[r²SCAN] ClO2F (space group P2_12_12_1), (100) facet: surface energy = 0.05 J/m2
[r²SCAN] CsMn4AsS3 (space group Cmcm), (010) surface: surface energy = 0.21 J/m2
[r²SCAN] LiBa3RuNb4O15 (space group Pmc2_1), (010) facet: surface energy = 1.10 J/m2
[r2SCAN+rVV10] NO2 (space group Pnma), (101) facet: surface energy = 0.11 J/m2